Calculated properties

1. W(110) (clean surface), reaction [C6H12BO2]* + HfCl4 → Cl* + [C6H12BO2]HfCl3* at a full inhibitor layer of pinacolborane (bound by HBpin → BC6H12O2* + ½ H2; 2.7 per nm²), 1.48 nm² supercell: rev-vdW-DF2//r2SCAN+rVV10 (remark: not checked against measurements) ΔE, separated reactants → adsorbed products -0.85 eV